Calculated properties

an O vacancy with added N near the interface of amorphous Al2O3 on amorphous InGaZnO4, 6.4 Å into the amorphous InGaZnO4 from interface 1
functional: HSE
remark: one site in one model; the passivant doesn't stay bonded at the defect; this method missed its lab check
isotropic N-14 hyperfine coupling of the atom with the most spin (charge state +4): 14.5 MHz

N_O with an additional F near the a-SiO<sub>2</sub>/a-InGaZnO<sub>4</sub> interface, model 2, at a depth of 3.5 Å in amorphous InGaZnO<sub>4</sub> from interface 1
functional: HSE
remark: one site in one model; this method missed its lab check
isotropic N-14 hyperfine coupling of the atom with the most spin (charge state +3): 17.8 MHz